Computed values

When Al3InCd2O8 (Cm) is calculated with HSE06@PBE, the theoretical smallest valence-to-conduction band gap at the same k-point is 2.788 eV.

We ran PBE on a sheet of WSSe (remark: doubtful) and found that its electron affinity χ is 4.1 eV.